Simulation summary

| compound | space group | case | method | remark | result |
|---|---|---|---|---|---|
| Rb₂Cd(SeO₃)₂ | No. 166 | chlorine atom occupying an oxygen lattice site | r2SCAN with HSE06 band edges | - | (0/1+) donor level above the valence band 2.47 eV; (0/1+) donor level below the conduction band 2.98 eV; (1-/0) acceptor level above the valence band 3.64 eV; (1-/0) acceptor level below the conduction band 1.81 eV |
| wollastonite-1A (CaSiO₃) | - | native calcium interstitial | HSE06 | further charges may be stable | (1+/2+) double donor level above the valence band 5.80 eV; (1+/2+) double donor level below the conduction band 0.86 eV; (0/1+) donor level above the valence band 6.04 eV; (0/1+) donor level below the conduction band 0.63 eV |
| CsLiHgS₂ | No. 67 | nitrogen atom occupying a sulfur lattice site | r2SCAN+rVV10 with HSE06 band edges | - | (1+/2+) double donor level above the valence band 0.23 eV; (1+/2+) double donor level below the conduction band 3.26 eV; (0/1+) donor level above the valence band 1.58 eV; (0/1+) donor level below the conduction band 1.91 eV; (1-/0) acceptor level above the valence band 2.06 eV; (1-/0) acceptor level below the conduction band 1.44 eV |
| ZnBeSe₂ | No. 122 | selenium vacancy | HSE06 | further charges may be stable | (0/2+) transition level above the valence band 1.41 eV; (0/2+) transition level below the conduction band 2.20 eV; (2-/0) transition level above the valence band 3.05 eV; (2-/0) transition level below the conduction band 0.56 eV |
| monoclinic HfO2 | P21/c | Y on Hf's site next to interstitial F | HSE06 | Y_Hf–F_i(0) can rearrange into a lower defect; the host may rearrange around Y_Hf–F_i(0); the host may rearrange around Y_Hf–F_i(-1); Y_Hf–F_i can rearrange into a lower defect | (1-/0) acceptor level above the valence band 0.78 eV; (1-/0) acceptor level below the conduction band 4.91 eV |
| Ba₂AlNbO₆ | No. 225 | oxygen vacancy | DD-RSH-CAM | - | (1+/2+) double donor level above the valence band 3.94 eV; (1+/2+) double donor level below the conduction band 1.62 eV; (0/1+) donor level above the valence band 4.26 eV; (0/1+) donor level below the conduction band 1.30 eV; (1-/0) acceptor level above the valence band 5.05 eV; (1-/0) acceptor level below the conduction band 0.51 eV |
| R-Nb₂O₅ | No. 12 | niobium vacancy | HSE06 | - | (1-/0) acceptor level above the valence band 1.58 eV; (1-/0) acceptor level below the conduction band 2.24 eV; (2-/1-) double acceptor level above the valence band 2.51 eV; (2-/1-) double acceptor level below the conduction band 1.30 eV |
| β-BeO | - | copper atom occupying a beryllium lattice site | r2SCAN with HSE06 band edges | further charges may be stable | (0/1+) donor level above the valence band 1.61 eV; (0/1+) donor level below the conduction band 7.53 eV; (1-/0) acceptor level above the valence band 4.14 eV; (1-/0) acceptor level below the conduction band 5.00 eV; (3-/1-) transition level above the valence band 8.42 eV; (3-/1-) transition level below the conduction band 0.72 eV |
| Si₂(CN₂)N₂ | No. 41 | tungsten in an interstitial position | HSE06 | - | (2+/3+) triple donor level above the valence band 0.38 eV; (2+/3+) triple donor level below the conduction band 5.41 eV; (1+/2+) double donor level above the valence band 1.01 eV; (1+/2+) double donor level below the conduction band 4.78 eV; (0/1+) donor level above the valence band 1.93 eV; (0/1+) donor level below the conduction band 3.86 eV |
| AgCd₂InSe₄ | No. 121 | vanadium atom occupying an indium lattice site | r2SCAN+rVV10 with HSE06 band edges | - | (0/1+) donor level above the valence band 0.35 eV; (0/1+) donor level below the conduction band 0.84 eV |
| AlN | No. 225 | aluminum vacancy | r2SCAN with HSE06 band edges | further charges may be stable | (3-/2-) triple acceptor level above the valence band 1.12 eV; (3-/2-) triple acceptor level below the conduction band 4.93 eV |
| BaGeSi₃O₉ | No. 188 | oxygen vacancy, Wyck. 6k, x/a = 0.41, y/b = 0.26, z/c = 0.25 | HSE06 | further charges may be stable | (0/2+) transition level above the valence band 2.55 eV; (0/2+) transition level below the conduction band 3.45 eV |
| NiAs-type BaO | P63/mmc | K on Ba's site | DD-RSH-CAM | further charges may be stable | (1-/1+) transition level above the valence band 1.32 eV; (1-/1+) transition level below the conduction band 3.62 eV |
| titanite (CaTiSiO₅) | No. 15 | silicon vacancy | r2SCAN with HSE06 band edges | further charges may be stable | (4-/2-) transition level above the valence band 2.16 eV; (4-/2-) transition level below the conduction band 2.53 eV |
| Cu₂Ga₂Se₃S | No. 5 | nickel atom occupying a copper lattice site | HSE06 | - | (0/1+) donor level above the valence band 0.37 eV; (0/1+) donor level below the conduction band 1.17 eV |
| rock-salt YN | No. 225 | native yttrium interstitial | HSE06 | further charges may be stable | (2+/3+) triple donor level above the valence band 1.10 eV; (2+/3+) triple donor level below the conduction band 0.00 eV; (1+/2+) double donor level above the valence band 1.10 eV; (1+/2+) double donor level below the conduction band 0.00 eV; (0/1+) donor level above the valence band 1.10 eV; (0/1+) donor level below the conduction band 0.00 eV |